Within r²SCAN+rVV10, the HoAs(100) [Fm$\bar{3}$m]/Cu(100) [Fm$\bar{3}$m] interface, fit 2 is found to have a work of separation of 1.84 J/m², a shortest distance across of 2.41 Å and a contact potential of -0.580 eV.
the CdSe(11$\bar{2}$0) [P6$_3$mc]/CaO$_2$(001) [I4/mmm] interface was studied in r²SCAN+rVV10, where its work of separation equals 0.292 J/m², its shortest distance across equals 2.93 Å and its interface dipole equals 0.289 eV.
the Sb$_2$Te(0001) [P$\bar{3}$m1]/KLaO$_2$(0001) [R$\bar{3}$m] interface was studied in r²SCAN+rVV10 (remark: this method failed a lab check: work of separation), where its work of separation equals 0.279 J/m².
Within r²SCAN+rVV10, the NdSb(100) [Fm$\bar{3}$m]/MgO(100) [Fm$\bar{3}$m] interface (remark: this method failed a lab check: work of separation) is found to have a work of separation of 0.506 J/m².
Within r²SCAN+rVV10, the WSi$_2$(001) [I4/mmm]/SrO(100) [Fm$\bar{3}$m] interface (remark: this method failed a lab check: work of separation) is found to have a work of separation of 1.09 J/m².
Within r²SCAN+rVV10, P-6m2 NbN(10-10) on P-6m2 InSe(0001) (remark: this method failed a lab check: work of separation) is found to have a work of separation of 0.312 J/m².
the LiC(011) [Immm]/LiCl(100) [Fm$\bar{3}$m] interface was studied in r²SCAN+rVV10, where its work of separation equals 0.505 J/m², its shortest distance across equals 2.32 Å and its interface dipole equals -0.408 eV.
Within r²SCAN+rVV10, the Pt$_3$Si(11$\bar{1}$) [C2/m]/LiGa(111) [Fd$\bar{3}$m] interface is found to have a work of separation of 2.87 J/m², a shortest distance across of 2.42 Å and a contact potential of 2.08 eV.